DFT results

Calculations on α-Bi2O2(SeO3) with r2SCAN with spin-orbit coupling yield an overall proportion of CBM spin polarization along one axis from r2SCAN of 63 % and a ΔE_valley (VBM, r2SCAN) of 0.000 meV.